Calculated properties

Within r²SCANh, Ca3Ag8PtV16O48 (space group P4) is found to have a calculated density of 4.27 g/cm³ and a formation energy ΔEcp relative to the most competing phases of 13 meV per atom.